{"compound": "FeCo2Ni2", "space_group": "P4/m", "system": "1 + 1 superlattice", "method": "DFT (r2SCAN)", "density of electronic states g(E) within roughly 0.4 eV on either side of the Fermi level [states/eV per atom]": 0.804, "spin polarisation near the Fermi level [%]": -63.65, "maximum site-projected spin moment [μ_B]": 2.962}
{"compound": "La2Co2NiPt", "space_group": "Pmma", "system": "1 + 1 superlattice", "method": "DFT-PBEsol", "density of electronic states g(E) within roughly 0.4 eV on either side of the Fermi level [states/eV per atom]": 0.862, "spin polarisation near the Fermi level [%]": -18.04, "maximum site-projected spin moment [μ_B]": 0.618}
{"compound": "full-Heusler VRu2Si", "method": "DFT (r2SCAN)", "remark": "not the ground state", "density of electronic states g(E) within roughly 0.4 eV on either side of the Fermi level [states/eV per atom]": 0.567, "spin polarisation near the Fermi level [%]": 89.49, "maximum site-projected spin moment [μ_B]": 1.045}
{"compound": "intermetallic MnRhZn2", "space_group": "P4/mmm, No. 123", "method": "r2SCAN-L", "density of electronic states g(E) within roughly 0.4 eV on either side of the Fermi level [states/eV per atom]": 0.532, "spin polarisation near the Fermi level [%]": -43.48, "maximum site-projected spin moment [μ_B]": 3.702}